DFT results

We ran GW (G₀W₀@r²SCAN) on SiH₂F₂ in C2/c, #15 and found that its calculated E_g^dir is 10.90 eV. We ran r²SCAN+D3(BJ) on Al₃Se₂S in P3m1, #156 (pressurized to 3 GPa) and found that its Hill shear modulus is 29.22 GPa, its E_Hill is 74.46 GPa, its c11 is 125.1 GPa, its c12 is 40.08 GPa and its c13 is 25.84 GPa. When TiCo2As2 in P-3m1 (+1.5% uniaxial strain along [1-100]) is calculated with MACE-MPA-0 (machine-learned potential), the E_strained − E_unstrained is 1.119 meV atom⁻¹ and the tension-positive uniaxial stress is 1.604 GPa. We ran PBEsol on Sc₉Al₃SO₂ in P3̄m1, #164 and found that its bulk modulus is 100 GPa. We ran r2SCAN on MgCdZnHgTe₄ in Pmm2, #25 (-2% [010] uniaxial strain) and found that its longest Te–neighbour distance in the first coordination sphere is 2.831 Å and its strain averaged over the two transverse directions is 0.629 %. When NiCu in Pm-3m is calculated with r2SCAN, the net spin moment is 0.12 μ_B/atom. We ran LDA on C₂H₆Zn in P2₁/c, #14 and found that its calculated E_g^dir is 4.463 eV. We ran r²SCAN+rVV10 on AlVCl4I2 in C2/m and found that its mean Al-site bond distance (CN = 4) is 2.312 Å. When BaCa₂Zn₂MgCd in R3m, #160 is calculated with PBEsol, the V/N is 29.4 Å³/atom. We ran SevenNet-0 (machine-learned potential) on Sr2ZrHfO6 in P21/c and found that its V/N is 14.1 Å³/atom. When InScZnO₄ in R3m, #160 (biaxial ε_∥ = +2%, (0001) plane) is calculated with r2SCAN, the lattice strain Δd/d_0 of the (0001) planes is -1.735 %. We ran PET-OMat-S (machine-learned potential) on HfRhPtZn in I4̄m2, #119 and found that its E_form is -0.89 eV per atom.